| Compound | System | Theory | Remark | Valence band maximum of the slab's upper half relative to vacuum [eV] | Lowest unoccupied eigenvalue of the upper half of the slab, aligned to the vacuum level [eV] |
|---|---|---|---|---|---|
| GaN(10-10), bare before modification, with each of 4.1 N per nm² replaced by 3 F | surface unit cell of 0.99 nm² | HSE06//r2SCAN+rVV10 | - | -8.77 | -4.93 |
| F-terminated Si(111) (one F per top Si atom) with 3.5 F per nm² additionally adsorbed | surface unit cell of 1.15 nm² | r2SCAN+rVV10 | a rebuilt layer, which a real surface needn't reach; this method missed its lab check on level shifts | -6.59 | -5.27 |
| hydroxylated α-Al2O3(1-102), with 4.1 terminal OH and 4.1 bridging OH per nm², after replacing 5.8 OH per nm² by F | surface unit cell of 1.22 nm² | r2SCAN+rVV10 | a rebuilt layer, which a real surface needn't reach; the starting surface has a lower form | -7.46 | -2.36 |